Calculated properties

AuCrS2 (R-3m), neutral vacant sulfur site, 32-atom supercell, elemental reference states by GGA-PBEsol => formation energy 2.36 eV
rock-salt scandium arsenide, neutral vacant scandium site, 32-atom cell, Sc-rich growth conditions by r²SCAN => formation energy 5.81 eV
Sn2GeSi (P3m1), neutral Ge vacancy (next to 4 Si), 32-atom cell, from the pure elements by r²SCAN => formation energy 1.99 eV
BC2N (Pmm2), neutral vacant carbon site (next to 2 B and 2 C), 32-atom supercell, elemental reference states by PET-OMat-S (machine-learned potential) => formation energy 4.79 eV
ordered Ga0.875Al0.125As (Pm), neutral arsenic-on-gallium antisite defect (site 5 of 5), 32-atom supercell, elemental reference states by r2SCAN+D4 (remark: doubtful: it includes the strain energy of another functional's geometry) => formation energy 2.34 eV
In2AlGaP3As (Amm2), neutral Al-on-In antisite, 32-atom cell, from the pure elements by LDA (remark: doubtful: it includes the strain energy of another functional's geometry) => formation energy -0.56 eV
LiC (Immm), neutral vacant lithium site, 32-atom cell, C-rich growth conditions by SevenNet-0+D3(BJ) (machine-learned potential) => formation energy 2.78 eV
AlB2-type vanadium diboride (P6/mmm), neutral vacant boron site, 24-atom cell, B-rich growth conditions by r²SCAN => formation energy 0.88 eV
ZrMoSe4 (P-6m2), neutral zirconium-on-molybdenum antisite defect, 24-atom supercell, elemental reference states by LDA (remark: doubtful: it includes the strain energy of another functional's geometry) => formation energy -1.80 eV
YSi2TaO8 (I-4m2), neutral O vacancy (site 1 of 2), 36-atom cell, from the pure elements by SevenNet-l3i5 (machine-learned potential) => formation energy 5.29 eV
Zr2TiN3 (P-3m1), neutral vacant titanium site, 24-atom supercell, elemental reference states by MACE-MPA-0 (machine-learned potential) => formation energy 3.31 eV
Y2SSe2 (P-6m2), neutral Se-on-S antisite, under -1% of biaxial strain in the (0001) plane (on the ordered crystal's own axes), 35-atom cell, from the pure elements by GGA-PBEsol => formation energy 0.90 eV
CdInAlO4 (R3m), neutral indium-on-aluminum antisite defect, 28-atom supercell, elemental reference states by GGA-PBEsol => formation energy 3.73 eV
potassium tetrachloropalladate(II) (P4/mmm), neutral vacant chlorine site, biaxially strained by +0.75% in the (001) plane, supercell of 28 atoms, pure-element chemical potentials by GGA-PBEsol => formation energy 2.51 eV
HfTi2Si3C6 (P31m), neutral hafnium-on-titanium antisite defect, 36-atom supercell, elemental reference states by r2SCAN+rVV10 (remark: doubtful: it includes the strain energy of another functional's geometry) => formation energy 0.35 eV
MoSi3C4 (P3m1), neutral vacant silicon site (site 1 of 3), 32-atom supercell, elemental reference states by PW91 (remark: doubtful: it includes the strain energy of another functional's geometry) => formation energy 4.77 eV
In2Al2As3P (Fmm2), neutral As vacancy (site 2 of 2), 40-atom cell, from the pure elements by PET-OMAD-S (machine-learned potential) => formation energy 2.68 eV
La3AgGeS7 (P63), neutral La vacancy, 24-atom cell, from the pure elements by GGA-PBEsol (remark: doubtful: it includes the strain energy of another functional's geometry) => formation energy 8.41 eV
Rb2Li2SeS (P21/m), neutral Se interstitial, 24-atom cell, from the pure elements by r²SCAN => formation energy 0.99 eV
TiZrCN (P4/mmm), neutral N vacancy, 32-atom cell, from the pure elements by r²SCAN => formation energy 2.87 eV
TaNbC (P3m1), neutral vacant niobium site, 27-atom supercell, elemental reference states by GGA-PBEsol => formation energy 5.10 eV
ordered Ge0.375Si0.625 (Pmm2), neutral vacant germanium site (site 3 of 3), 32-atom cell, Ge-rich growth conditions by GGA-PBEsol => formation energy 3.27 eV
9R lithium, neutral native lithium interstitial, 48-atom supercell, elemental reference states by PET-MAD-S 1.6 (machine-learned potential) => formation energy 0.73 eV
fluorite-type cobalt disilicide, neutral native cobalt interstitial, 24-atom cell, Co-rich growth conditions by LDA => formation energy -0.36 eV
BiAgSeTe (R3m), neutral Te-on-Ag antisite, 28-atom cell, from the pure elements by GGA-PBE => formation energy 1.26 eV
TaWS3Se (P3m1), neutral vacant selenium site, 24-atom supercell, elemental reference states by GGA-PBE (remark: doubtful: it includes the strain energy of another functional's geometry) => formation energy 2.74 eV
Fe3Co2Al (P4/mmm), neutral vacant iron site (8-fold site), 24-atom supercell, elemental reference states by GGA-PBEsol => formation energy 1.69 eV
Sn3Ge5 (P3m1), neutral Sn vacancy (site 1 of 3), 32-atom cell, Sn-rich by r2SCAN+rVV10 (remark: doubtful: it includes the strain energy of another functional's geometry) => formation energy 2.95 eV
MgY (P-6m2), neutral interstitial carbon atom, 24-atom cell, Mg-rich growth conditions by r²SCAN (remark: doubtful: the cells may differ in a second way, such as a distortion that only some of them made, so their differences needn't come from the stated change) => formation energy -0.88 eV
ZrTi4N5 (I4/m), neutral O interstitial, 30-atom cell, from the pure elements by GGA-PBEsol => formation energy 1.33 eV
ordered In0.5Al0.5N (P3m1), neutral vacant indium site, 36-atom supercell, elemental reference states by WC (remark: doubtful: it includes the strain energy of another functional's geometry) => formation energy 5.85 eV
Ti2NbAl5 (Pmm2), neutral niobium-on-aluminum antisite defect (site 2 of 5), 32-atom supercell, elemental reference states by BLYP (remark: doubtful: it includes the strain energy of another functional's geometry) => formation energy 1.11 eV